Calculated properties

According to HSE06, MnCo₂Ga₃ in P4/mmm (cell parameters taken from MnCo₂Al₃) has a magnetic moment per atom of 0.98 μB/atom.
At the HSE06 level, Gd₂Pd₆In in P3̄m1 shows a magnetic moment per atom of 1.60 μB/atom.
At the OFR2 level, Co₃Ni₄ in R3 (under +4.5% shear between [11̄00] and [0001]) shows a magnetic moment per atom of 1.08 μB/atom.
According to PBEsol, Mn5PtCo6 in Cmmm has a magnetic moment per atom of 1.77 μB/atom.
According to r²SCAN, CaNiO₃ in Pm3̄m (remark: doubtful) has a magnetic moment per atom of 0.00 μB/atom.
According to LDA, Ti2Ir2CoCuAl2 in P-4m2 (spins 120° spiral) has a magnetic moment per atom of 0.00 μB/atom.
At the LDA level, TlCoCl3 in P63/mmc (spins up-up-down-down) shows a magnetic moment per atom of 0.00 μB/atom.
At the v2-sregTM level, Na₂HgMnCl₆ in R3 (FM) shows a magnetic moment per atom of 0.50 μB/atom.